Calculated properties

Within PBE, cubic ordered Mg0.75Zn0.25O [Pm-3m, no. 221] (remark: doubtful: it includes the strain energy of another functional's geometry) is found to have an energy difference ΔE with respect to the R-3m phase of -4.64 meV/atom.